Calculated properties

## pristine RuAl(110), surface Al atom (bonded to 6 Ru and 3 Al, and to O of the adsorbate; level with the adsorbate-free surface's top heavy atom) beside adsorbed atomic O, coverage 1.00 per nm²
r2SCAN on r2SCAN+rVV10 geometries results
Bader atomic charge q(Al) in the electronic ground state: 2.02 e
Al Bader charge (core-hole state, incl. hole charge): 0.94 e

## one Pd atom on free-standing monolayer graphene with a pore from four removed atoms (one C and its three nearest neighbours) edged by 6 atoms each bearing one H
HSE06+rVV10 on r2SCAN+rVV10 geometries results
remark: not checked against measurements; leaving the opening costs more
out-of-plane migration barrier through the layer from the landing site: 0.54 eV

## ZnGaInO4 (P2/m, monoclinic), Sn–Zn defect pair (Sn_In–Zn_Ga), Ga and Zn ordered in rows, charge 0, on the In site with 6 O at 2.17 to 2.23 Å, atom: O with 1 Zn at 2.07 Å, 1 Sn at 2.09 Å and 2 In at 2.21 Å, 2.1 Å from the defect
HSE06 ΔSCF on r2SCAN geometries results
remark: such values missed their lab check
O 1s XPS chemical shift vs. the equivalent site in the defect-free crystal: 0.09 eV
O 1s binding energy minus its site-averaged value in the defect-free lattice: -0.01 eV

## antipolar orthorhombic Pbca Hf0.5Zr0.5O2 with a silicon cation fraction of 6.25%, clamped to the polar phase's (001) plane at +1% biaxial strain, in its own lowest orientation, one quasi-random Hf15Zr15Si2O64 cell
r2SCAN+rVV10 results
remark: not checked against measurements
excess energy over the monoclinic thin film: 76.3 meV per formula unit

## tetragonal (P42/nmc) ZrO2 co-doped with La on 12.5% and Ce on 6.25% of the cation sites, with compensating vacancies on 3.12% of the O sites, stress-free, one quasi-random Zr26La4Ce2O62 cell
r2SCAN+rVV10 results
remark: the tetragonal cell is distorted, and is tetragonal only on average
effective number of nearest neighbors of La: 7.6
average length of bonds to La: 2.446 Å
effective number of nearest neighbors of Zr: 6.6
average length of bonds to Zr: 2.155 Å
effective number of nearest neighbors of Ce: 7.3
average length of bonds to Ce: 2.310 Å

## substitutional copper on an titanium site in a-Ti47N33O20, mean over sites
PBEsol on r2SCAN geometries results
remark: not checked against measurements; a learned potential made the glass; only 1 site gave a value; sites were chosen for an easy hop of the host's atom
migration energy for exchange with a neighbouring Ti vacancy: 0.42 eV
vacancy-hop activation energy relative to Ti self-diffusion (migration barrier difference minus binding energy): -0.62 eV

## the gas-phase reaction GaMe2(iPr) → GaMe2 + iPr
a collision-limit estimate on ωB97M(2)//PBE0-D3(BJ) results
remark: not checked against measurements
upper bound on log10(k∞/s⁻¹) at 200 °C: -12.2
upper bound on log10(k∞/s⁻¹) at 300 °C: -6.8
upper bound on log10(k∞/s⁻¹) at 400 °C: -3.0

## F-covered amorphous Al2O3 (7.2 F atoms/nm²), reaction Al* + 3 F* + 3 Hacac(g) → Al vacancy + Al(acac)3(g) + 3 HF(g) at a top Al atom (originally bonded to 2 O and 2 F), 1.11 nm² cell
rev-vdW-DF2//r2SCAN+rVV10 results
remark: r2SCAN+rVV10 missed its lab check on which materials etch; one patch of a glass that a learned potential made; the surface is metastable, as it has a lower form
overall ΔE per removed atom: 1.86 eV